{"compound": "atomic I adlayer on Pt(111)", "system": "1.29 nm² cell", "method": "harmonic free energies on rev-vdW-DF2", "remark": "rough, and ignores reactions", "coverage in equilibrium with 10 Pa of I2 at 200 °C [per nm²]": 6.2, "coverage in equilibrium with 10 Pa of I2 at 300 °C [per nm²]": 6.2, "coverage in equilibrium with 10 Pa of I2 at 400 °C [per nm²]": 5.4}
{"compound": "amorphous InGaZnO4 of low density (5.24 g/cm³)", "system": "metal with a share of the trapped electrons at interstitial H (charge -1; with two electrons trapped on metals)", "method": "HSE06 ΔSCF on r2SCAN geometries", "remark": "not checked against measurements; a learned potential made the glass; without the cell's charged background, about 0.2 eV higher per unit of positive charge; some sites may ionize in a larger cell; some sites aren't minima in HSE06; most sites include a lasting rearrangement of the glass; most sites are probably less stable than at charge +1", "In 3d BE shift vs. the defect-free film's In mean (average of 35 In sites) [eV]": -0.45, "In 3d CLS (min. of 35 In sites, site BE minus average In BE in the defect-free film) [eV]": -1.51, "In 3d core-level shift (CLS) from the mean In 3d BE of the defect-free film, maximum across the 35 sites that are In [eV]": 0.48, "average In 3d binding energy shift of the 20 In atoms coordinated by 3 O, with respect to the In average in the defect-free film [eV]": -0.40, "average In 3d binding energy shift of the 13 In atoms coordinated by 4 O, with respect to the In average in the defect-free film [eV]": -0.49}
{"compound": "CuY2Ge6", "space_group": "Amm2", "system": "r2SCAN structure, axes b < a < c", "method": "PBEsol + Boltzmann transport with a constant mean free path", "remark": "not checked against measurements", "relative resistivity change in a transverse magnetic field (orbital effect, averaged over three axes, B times mean free path of 100 T nm) [%]": 3.1, "relative resistivity change in a transverse magnetic field (orbital effect, averaged over three axes, B times mean free path of 1000 T nm) [%]": 82, "orbital LMR at B × MFP = 100 T nm (mean of three axes) [%]": 1.0, "orbital LMR at B × MFP = 1000 T nm (mean of three axes) [%]": 16}
{"compound": "Ru(0001), with a quarter layer of O in hcp hollows (2×2)", "system": "surface Ru atom (bonded to 9 Ru, and to N of the adsorbate; 1.1 Å below the adsorbate-free surface's top heavy atom) beside intact adsorbed SiH3(NMe2), coverage 0.99 per nm²", "method": "RPBE ΔSCF on r2SCAN+rVV10 geometries", "remark": "its lab check passed, but had no case like this; at best metastable, as a reacted form is lower", "BE(Ru 3d5/2) relative to the Fermi edge with single-line experimental calibration [eV]": 279.64, "Ru 3d5/2 BE shift from the substrate signal [eV]": -0.35}
{"compound": "migration of the O atom deeper into RuAl at its Al-terminated (100) surface", "system": "1.4 O atoms/nm², from its most stable site on the surface to that up to 2.15 Å deep", "method": "RPBE on rescaled rev-vdW-DF2 geometries", "remark": "not checked against measurements", "overall barrier height excluding zero-point energy [eV]": 4.21}
{"compound": "gaseous PH2(NEt2)", "system": "name: (diethylamino)phosphine", "method": "binary-encounter-Bethe (BEB) theory on Hartree-Fock orbitals with an ωB97M-V threshold", "remark": "not checked against measurements", "10 eV total electron ionisation (EI) cross-section [Å²]": 0.340, "12 eV total electron ionisation (EI) cross-section [Å²]": 1.04, "15 eV total electron ionisation (EI) cross-section [Å²]": 2.45, "20 eV total electron ionisation (EI) cross-section [Å²]": 6.10, "30 eV total electron ionisation (EI) cross-section [Å²]": 11.6, "50 eV total electron ionisation (EI) cross-section [Å²]": 16.2}
{"compound": "TaH2 adsorbed on the Si-terminated TaSi2(10-12) surface", "method": "r2SCAN+rVV10//rev-vdW-DF2", "remark": "the same calculation in rev-vdW-DF2 missed its lab check; the surface itself rearranges", "ΔE_f vs. Ta(s) and H2(g) [eV]": -0.43}
{"compound": "amorphous Al2O3 with 7.2 OH per nm²", "system": "reaction [C11H19O2]* + Mo(CO)6 → [C11H19O2]Mo(CO)5* + CO at a full inhibitor layer of 2,2,6,6-tetramethyl-3,5-heptanedione (enol) (bound by Hthd + OH* → C11H19O2* + H2O; 1.8 per nm²), less one molecule per cell,, 1.11 nm² cell, gas at 10 Pa", "method": "transition-state theory on ωB97M-V//r2SCAN+rVV10", "remark": "not checked against measurements; one patch of a glass that a learned potential made; the slab has a lower form; with estimated vibrations", "log10 of the site-normalised net rate (s⁻¹) at 150 °C, parallel reactions not considered": -14.7, "log10 of the site-normalised net rate (s⁻¹) at 250 °C, parallel reactions not considered": -12.1, "log10 of the site-normalised net rate (s⁻¹) at 350 °C, parallel reactions not considered": -10.2}
{"compound": "Ga-Zn-O in the amorphous phase (Ga:Zn at. ratio 5:1)", "system": "Ga atom (with a share of the trapped electrons; neighbours O at 1.85, 1.88 and 1.91 Å; nearest metal Ga at 2.48 Å; 3.45 Å from the defect) at interstitial H (charge -1; as a hydroxyl; nearest metals Ga at 2.6 Å, Zn at 2.7 Å, Ga at 3.1 Å, Ga at 3.2 Å and Ga at 3.3 Å)", "method": "HSE06 on r2SCAN geometries", "remark": "such values missed their lab check; a learned potential made the glass; metals trap two of the electrons, and in HSE06 such forms are almost never as stable as charge +1; includes a lasting rearrangement of the glass", "⁷¹Ga QCC (C_Q) [MHz]": -19.2, "electric-field-gradient (EFG) asymmetry η": 0.54}
{"compound": "hydroxylated ZrO2(-111) in the monoclinic phase, with 4.5 bridging OH/nm²", "system": "reaction Hf(OtBu)4 → Hf(OtBu)3* + OtBu* (Hf(OtBu)4 = tetrakis(tert-butoxo)hafnium), 1.33 nm² cell, gas at 10 Pa", "method": "transition-state theory on r2SCAN+rVV10", "remark": "this method missed its lab check on sticking probabilities; a lower path may exist; crowded by its periodic images; includes a rearrangement of the surface; the product can fall back, so it assumes a further step that takes 1 s; the saddle may be that of another motion; with estimated vibrations", "log10 of the site-normalised net rate (s⁻¹) at 150 °C, parallel reactions not considered": -7.1, "log10 of the site-normalised net rate (s⁻¹) at 250 °C, parallel reactions not considered": -5.6, "log10 of the site-normalised net rate (s⁻¹) at 350 °C, parallel reactions not considered": -5.0, "log10 of the site-normalised net rate (s⁻¹) at 450 °C, parallel reactions not considered": -6.9}
{"compound": "α-cristobalite SiO2(101) with 4.9 single silanols per nm²", "system": "intact adsorbed La(iPrCp)3, coverage 0.61 per nm²", "method": "r2SCAN on r2SCAN+rVV10 geometries", "ΔE_vac relative to the adsorbate-free surface [eV]": -0.08}
{"compound": "β-Si3N4", "system": "germanium at the nitrogen position, charge 0, spin 1/2, on the N site with 3 Si at a mean 1.73 Å, about C3h symmetry, nucleus: Si with 4 N at 1.71 to 1.74 Å, 3.98 Å from the atom with the most spin, mean of 6 alike", "method": "HSE06", "remark": "this charge is never the stable one; the isotropic part lacks core polarization", "isotropic hyperfine interaction with the ²⁹Si nucleus [MHz]": -2.38, "²⁹Si anisotropic hyperfine parameter b (with A∥ = a + 2b) [MHz]": -0.21}
{"compound": "N-doped amorphous In-Ga-O (one N_O, In:Ga = 1:5)", "system": "at an O site originally bonded to Ga at 1.89 Å, Ga at 1.93 Å, Ga at 2.06 Å, Ga at 2.28 Å", "method": "DD-PBE0", "remark": "a learned potential made the glass; not checked against measurements, and a related check on crystals missed; one site in one model; includes a lasting rearrangement of the glass", "(+/-) thermodynamic transition level below the conduction band edge [eV]": 1.96, "(+/-) thermodynamic transition level above the valence band edge [eV]": 2.38}
{"compound": "gas-phase dissociative ionization e⁻ + GeMe3(NMe2) → GeMe3⁺ + NMe2 + 2 e⁻", "method": "r2SCAN-D4//ωB97X-D3(BJ)", "remark": "not checked against measurements", "E_th (thermochemical, 0 K) [eV]": 9.30}
{"compound": "neutral H atom interacting with a neutral I atom in vacuum", "system": "lowest electronic state found, relative to the separate atoms", "method": "scalar-relativistic PBE0", "remark": "not checked against measurements", "pair potential V(r) at r = 1.2 Å [eV]": 0.000, "pair potential V(r) at r = 1.3 Å [eV]": -1.770}
{"compound": "gas-phase abstraction Ir(MeCp)(cod) + H → Ir(cyclo[C(CH2)CHCHCHCH])(cod) + H2", "system": "cod: 1,5-cyclooctadiene", "method": "r2SCAN-D4//ωB97X-D3(BJ)", "remark": "the same calculation in ωB97M-V missed its lab check on transition metals' reaction enthalpies", "heat of reaction ΔH at 298 K [kJ/mol]": -69.6}
{"compound": "bare W(110)", "system": "Mo(CO)6 adsorbed on a full inhibitor layer of acetylacetone (enol) (bound by Hacac → C5H7O2* + ½ H2; 2.7 per nm²), 1.48 nm² cell", "method": "optB88-vdW//r2SCAN+rVV10", "remark": "not checked against measurements", "ΔE_ads for the molecularly adsorbed state (negative = stable) [eV]": -0.50}
{"compound": "neutral S atom interacting with a neutral Cl atom in vacuum", "system": "lowest electronic state found", "method": "scalar-relativistic r2SCAN", "energy gap between the two lowest electronic configurations found at 0.9 Å [eV]": 0.45}
{"compound": "tantalum adatom on iridium (111)", "method": "RPBE", "remark": "the same calculation in r2SCAN+rVV10 missed its lab check on metal adatoms", "adatom adsorption energy E_ads (gas-phase atom as zero, negative if bound) [eV]": -7.446}
{"compound": "3-cation-layer free-standing (110) slab of α-PbO2-structured SnO2 (Pbcn)", "system": "indexed on a 4.7 × 5.7 × 5.2 Å cell, bare", "method": "r2SCAN+rVV10", "remark": "not checked against measurements; the k-mesh can miss a band edge", "average ionization potential of the two surfaces [eV]": 7.48, "E_vac − E_CBM averaged over both faces [eV]": 5.74, "calculated energy gap (counting any surface states) [eV]": 1.74}
{"compound": "gaseous CHF2CF2", "system": "name: 1,1,2,2-tetrafluoroethyl radical", "method": "ωB97M-V//ωB97X-D3(BJ)", "remark": "not checked against measurements", "ionisation energy (vertical) [eV]": 10.14, "VEA [eV]": 0.54, "vertical detachment energy of the anion [eV]": 2.64}
{"compound": "LaCl3(10-10) slab", "system": "reaction La(py)2* + 3 Cl* → La vacancy + LaCl3(py)2(g) (py = pyridine) at a top La atom (originally bonded to 8 Cl), 1.96 nm² cell", "method": "HSE06-D3(BJ)//r2SCAN+rVV10", "remark": "not checked against measurements; a state may be metastable", "desorption energy of the etching product [eV]": 4.44}
{"compound": "polar orthorhombic (Pca21) Hf0.5Zr0.5O2 with Y on 12.5% of the cation sites and compensating vacancies on 3.12% of the O sites", "system": "(001) film at +2% biaxial strain, one quasi-random Hf14Zr14Y4O62 cell", "method": "LDA", "remark": "not checked against measurements", "one third of the trace of the static dielectric tensor at fixed strain": 25.6, "static relative permittivity ε_r along the film normal at constant strain": 28.2, "orientationally averaged ε_∞": 5.13, "clamped static relative permittivity along a (long axis)": 21.6, "strain-clamped static dielectric constant ε_bb": 26.9, "ε_33^S (static, polar axis c)": 28.2}
{"compound": "O vacancy near the interface of m-HfO2(001) on a-SiO2", "system": "6.0 Å into the amorphous SiO2 from interface 1, total charge 0, reaction: Si-Si + a free H atom → Si• + H-Si, or a bridge of H", "method": "LC-ωPBE", "remark": "one path at one site in one model; not checked against measurements", "energy of the initial state relative to the neutral site alone and a free H atom [eV]": 0.06, "energy of the transition state relative to the neutral site alone and a free H atom [eV]": 0.15, "energy of the final state relative to the neutral site alone and a free H atom [eV]": -0.51}